Simulation summary

Compound & Symmetry & Method & Energy relative to the I-42m order [meV/atom] \\
\hline
Hf3ZrO8 & #25 & r2SCAN+rVV10 & -0.084 \\